Formula	Space group	Case	Method	Calculated lowest direct band-gap energy E<sub>dir</sub> [eV]
ZrSSe	#156	-2.4% [11-20] uniaxial strain	HSE06	1.741